Compound, Case, Functional, Remark, Δ[E_vac(+P face) − E_vac(−P face)] on doping [eV]
a free-standing (001) film of 6 cation layers cut from polar orthorhombic (Pca21) ZrO2, "polar axis c, 1×2 cell, with 2 × (OH⁻ added on the positive face and H⁺ added on the negative face), doped with 2 Dy for Zr and 1 O vacancy per 53 Å² cell, dopants in the middle layers", r2SCAN+rVV10, not checked against measurements; the doped film is only metastable; includes a rearrangement of a face; sensitive to the arrangement of H; its sign can depend on which middle layer the dopants took, -1.40